Simulation summary

According to DFT-r2SCAN, rock-salt LuSe has a formation energy from the elements of -1.8 eV per atom. At the DFT-r2SCAN level, MoPt14Cu in P4/mmm shows a number of electrons in occupied 4d states per Mo atom of 5.0, a DOS-weighted average of E − EF over occupied Mo 4d states of -3.60 eV, a number of electrons in occupied 5d states per Pt atom of 8.9, a DOS-weighted average of E − EF over occupied Pt 5d states of -3.51 eV, a number of electrons in occupied 3d states per Cu atom of 9.7 and a DOS-weighted average of E − EF over occupied Cu 3d states of -2.19 eV. According to DFT-r2SCAN, Ca2Pt4ZnSi3 in P-4m2 has a ħω_p (intraband, unscreened) of 4.66 eV, a lowest bare plasma energy over all polarisations of 3.52 eV, a plasmonic FOM (−Re ε/Im ε) at 633 nm of 0.73, a solar-weighted absorptance of an optically thick sample of 36 %, a visible light transmittance of a 10 nm film of 37 % and an interband ε2 averaged over 800–2500 nm of 39. According to r2SCAN+U, SrCuZnF6 in C2 has an absolute value of eQV_zz/h at the copper nucleus of 157 MHz, a highest Cu NQR frequency of 78.6 MHz, a principal component of the electric field gradient at the zinc site of -1.66 ×10²¹ V/m², a zinc electric field gradient (EFG) asymmetry parameter of 0.74, an absolute value of eQV_zz/h at the zinc nucleus of 4.90 MHz and a highest Zn NQR frequency of 1.35 MHz.